DFT results

HSE06 hybrid DFT run on S2W, 2D sheet, uniaxial strain of +1% parallel to the shortest primitive vector finished: calculated smallest direct gap = 2.237 eV
revPBE run on AlIn2N4Y [Cm] finished: calculated smallest direct gap = 1.014 eV
rev-vdW-DF2 run on GeN4SiZr [Cm] finished: calculated smallest direct gap = 0.323 eV
HSE06@PBE run on K2NbO6Ta [P4/mmm] finished: calculated smallest direct gap = 3.770 eV
DFT-LDA run on AgLi2Sb [F-43m] (remark: doubtful: the gap is so narrow that the bands may be crossed or inverted) finished: calculated smallest direct gap = 0.071 eV
HSEsol run on InGa2P3 [P3m1] finished: calculated smallest direct gap = 1.835 eV
DFT (PBE) run on GeSi [P3m1], (0001) in-plane biaxial strain of +1.5%, no out-of-plane cell relaxation finished: calculated smallest direct gap = 0.752 eV
HSE06@PBE run on AuC2N2Na [R-3] finished: calculated smallest direct gap = 2.098 eV
HSE06@PBE run on Mg5O6Zn [Cmmm], external pressure of 12 GPa finished: calculated smallest direct gap = 6.258 eV
HSE06@PBE run on Mg2STe [P3m1] finished: calculated smallest direct gap = 2.315 eV
HSE06@PBE run on GeN2OSi [Cm] finished: calculated smallest direct gap = 4.929 eV
HSE06@PBE run on AlGaIn2O6 [Cm], shear strain of +4.5% between the [100] and [010] directions finished: calculated smallest direct gap = 3.179 eV
r2SCAN+rVV10 run on In2O3 [P3_121], ε_biax = -0.5% in the (11-20) plane finished: calculated smallest direct gap = 0.921 eV; vs experiment: unstrained In2O3 (cubic, Ia-3): band gap 2.8 eV (direct)
HSEsol run on Cu2S4SnZn [I-42m] finished: calculated smallest direct gap = 1.087 eV
DFT-LDA run on Sc3Al2N5 [C2/m] finished: calculated smallest direct gap = 1.388 eV
HSE06@PBE run on Ca2I2MgN2Zn [Cmm2] finished: calculated smallest direct gap = 1.764 eV